Simulation summary

Task: estimate the HSE06 at r²SCAN's lattice result for the point defect Si_{In} in bixbyite indium oxide (space group Ia-3) (charge +1, S6 symmetry, local vibrational mode: the 3rd highest of 3 found about its light atoms, mostly of atoms other than the defect's Si, 2-fold degenerate, in a phonon gap) (remark: its lab check passed, but had no case like this; further local modes may be missing; may lie within the host's longitudinal optical band).
Answer: ν_harm 262 cm^-1

Q: What does PBEsol + Boltzmann transport with a constant mean free path give for tetragonal Hf2In5 (space group P4/mbm) (r2SCAN lattice parameters and atomic positions) (remark: not checked against measurements)?
A: The orbital magnetoresistance with the field perpendicular to the current (three-axis average, field × mean free path = 100 T nm) is 4.8 %, the orbital magnetoresistance with the field perpendicular to the current (three-axis average, field × mean free path = 1000 T nm) is 99 %, the ordinary (orbital) longitudinal magnetoresistance averaged over three axes at a field–mean-free-path product of 100 T nm is 2.8 % and the ordinary (orbital) longitudinal magnetoresistance averaged over three axes at a field–mean-free-path product of 1000 T nm is 42 %.

Task: estimate the DFT (PBEsol) result for the bcc W(110) / 7 atomic planes of N-terminated rock-salt TaN(111) / bcc W(110) junction (listed from the bottom up, matched at 6:5:6 surface cells, strained by up to 1.3%, each crystal's close-packed rows turned from the last one's by 19° then 19°) (remark: the same calculation in r2SCAN missed its lab check; an idealized interface; a lower structure may exist).
Answer: interfacial adhesion energy of the top W on TaN 3.12 J/m2

Task: estimate the DFT (r2SCAN) result for H at the Σ3 (111)[1-10] symmetric tilt grain boundary in bcc Mo (one solute atom per 0.69 nm²) (remark: not checked against measurements).
Answer: interstitial-solute surface segregation energy, bulk Mo reference, as-cleaved solute position (negative for favorable segregation) -1.24 eV